Computed values

Ca<sub>2</sub>PI (R-3m); a model fitted to full electron-phonon transport (PBEsol, on bands fitted to HSE06's) (remark: not converged); optimal orientation-averaged n-type S²σ from a model fitted to full e-ph matrix elements 9.0 μW/(cm K²)
Ho2PbO2 (Cmcm, #63), temperature: 300; HSE06 (remark: without scattering by electrons; metallic, and in good metals electrons carry most of the heat; the lattice part leaves out scattering by electrons, so may be too high); HSE06 BTE lattice thermal conductivity κ<sub>L</sub> in the best-conducting direction at 300 K 7.56 W/(m K); mean phonon thermal conductivity κ<sub>ph</sub> at 300 K for isotopically pure material (Boltzmann transport, HSE06) 5.27 W/(m K); lattice thermal conductivity κ<sub>a</sub> at 300 K (Boltzmann transport, HSE06 hybrid functional) 1.43 W/(m K); HSE06 phonon thermal conductivity in the b direction at 300 K from Boltzmann transport theory 6.76 W/(m K); HSE06 lattice thermal conductivity κ<sub>lat</sub> in the c direction at 300 K from the phonon Boltzmann equation 7.56 W/(m K)
Sn2Te3 (R-3m); HSE06+D3; Γ<sub>4ph</sub>/Γ<sub>total</sub> of heat-carrying modes (300 K, BTE, HSE06) 8.0 %; phonon mean free path at 50% cumulative lattice thermal conductivity at 300 K (BTE, HSE06) 13.3 nm
CsTbTe<sub>4</sub>(112) surface (P4/nbm); r2SCAN; γ<sub>surf</sub> 0.35 J/m^2
orthorhombic CaTiO<sub>3</sub> (Pnma); r2SCAN+rVV10; calculated minimum vertical gap between the valence and conduction bands 2.83 eV; vs measured: smallest direct gap 3.5 eV (orthorhombic perovskite, Gamma-Gamma, approximate)
Nb<sub>2</sub>In<sub>4</sub>C<sub>5</sub> (R-3m); r2SCAN; E<sub>form</sub> 0.59 eV atom⁻¹
Ti2MoB6 (P6/mmm); r2SCAN; mean atomic volume 8.5 Å3/atom
MgAs<sub>2</sub> (I4<sub>1</sub>22); r2SCAN; bulk modulus K 43 GPa
Sc<sub>2</sub>Si (Pnma); r2SCAN+rVV10; total magnetic moment per atom 0.60 μ_B/atom
HfSnO<sub>3</sub> (R-3); HSE06+D3; calculated bandgap 2.92 eV
HfTa<sub>3</sub>C<sub>4</sub>(201) surface (Cmmm); r2SCAN; work function 3.37 eV
Sr<sub>2</sub>Sb<sub>2</sub>O<sub>7</sub> (Imma), carriers: electrons; HSE06 with spin-orbit coupling where it matters, at 300 K; HSE06 electron DOS mass 0.34 m_0
CaMg<sub>8</sub>Al<sub>4</sub> (I4/mmm); phonons alone in r2SCAN, at 300 K; electronic mean free path ℓ at T = 300 K from r²SCAN, with any spin–orbit coupling correction included 11.1 nm; intrinsic (phonon-limited) resistivity ρ at 300 K 14.27 μΩ·cm
La<sub>3</sub>ZrSb<sub>5</sub>(11-20) surface (P6<sub>3</sub>/mcm); r2SCAN+rVV10; work function 3.51 eV
Sc<sub>3</sub>Se<sub>4</sub> (C2/m); r2SCAN+rVV10, for the best-conducting or the mean polarisation; lowest plasmon energy for the electric field along the most conductive direction or averaged over directions 1.14 eV
HgBeSe2 (I-42d); perturbation theory (r2SCAN); AMSET input high-frequency relative permittivity 7.9
YPd2Si2 (I4/mmm), gap: HSE06, wavelength: 248, period: 100, width: 30, height: 150; Meep, on PBEsol; extinction ratio of the wire grid at 248 nm 31.9 dB; 248 nm transmittance as a wire-grid polarizer 44 %
Ba3Bi2O6 (I4/mmm); r2SCAN+rVV10; E<sub>form</sub> -2.25 eV atom⁻¹
Sc<sub>2</sub>NiPt (Fm-3m), spin-orbit: if heavy; Ziman's formula (on r2SCAN's electron-phonon coupling, with PBEsol's spin-orbit correction); phonon-limited TCR at 300 K (r2SCAN, including any SOC correction) 0.345 % per K
CaTa<sub>2</sub>Ru<sub>3</sub> (P4/mmm); the Boltzmann equation for a metal (r2SCAN, scaled by Ziman's formula, with PBEsol's spin-orbit correction); Ziman resistivity ρ<sub>e</sub>-ph at T = 77 K (r²SCAN plus SOC correction, if any) 4.16 μΩ·cm
TlSbF<sub>6</sub>(11-20) surface (R-3); r2SCAN+rVV10; ionization energy 8.93 eV
CsSnS<sub>3</sub> (P-1), element: S, site: S2; BSE on r2SCAN; redshift of the first sulfur K-edge peak from the conduction band onset by the Bethe-Salpeter equation 1.1 eV; S K-edge XLD 0.53 Mb
BaIn<sub>2</sub>O<sub>4</sub> (P6<sub>3</sub>); r2SCANh, of the electrons alone, at long wavelengths; birefringence Δn 0.066; real part of the refractive index 1.864
BaZrTe<sub>3</sub> (Pnma); r2SCAN; rigidity modulus 19 GPa; Young's modulus 48 GPa
TiNiIr<sub>2</sub> (Cmmm); r2SCAN; density ρ 15.21 g/cc; ΔE vs. competing phases -3 meV atom⁻¹; atomization energy per atom 6.57 eV atom⁻¹; electronic density of states at the Fermi level N(E<sub>F</sub>) 0.52 per eV per atom
Nb5Bi (Cmmm); r2SCAN; bulk modulus K 165 GPa
Cu<sub>2</sub>MgBr<sub>4</sub> (I-42m); HSE06; calculated bandgap 3.14 eV
Ti<sub>8</sub>O<sub>13</sub> (P-1); HSE06; mean atomic volume 10.9 Å3/atom
BaAgBiSe<sub>3</sub> (Cmcm); HSE06; calculated bandgap 1.79 eV
Nd3GdAl4O12 (Pm); r2SCAN; E<sub>form</sub> -3.57 eV atom⁻¹
Sc<sub>6</sub>MnBi<sub>2</sub> (P-62m); PBEsol; calculated bandgap 0.00 eV
alpha-ZnAl<sub>2</sub>S<sub>4</sub>; rev-vdW-DF2; total magnetic moment per atom 0.00 μ_B/atom